Calculated properties

Crystal, System, Functional, Se–oxo bond length (avg.) [Å], Average Se–OH bond length [Å], Average number of hydrogen bonds donated to outer-sphere water molecules, Average number of solute–outer water hydrogen bonds with the solute as acceptor
aqueous [SeO3(OH)]⁻ ion, "tetrahedral, singlet", B3LYP-D4/C-PCM with 12 explicit outer waters, 1.644, 1.731, 1, 6.7